Simulation summary

low-density amorphous InGaZnO<sub>4</sub> (4.75 g/cm³), O atom (bonded to 1 In and 2 Zn; 1.58 Å from the defect) at interstitial H (charge -1; as a hydroxyl; nearest metals Ga at 2.4 Å, Zn at 2.5 Å, In at 2.5 Å, Zn at 3.0 Å and In at 3.0 Å) by r²SCAN (remark: such values missed their lab check; a learned potential made the glass; it may ionize in a larger cell; metals trap two of the electrons, and in HSE06 such forms are almost never as stable as charge +1) -> quadrupole coupling C_Q of ¹⁷O 3.73 MHz, field-gradient asymmetry η 0.55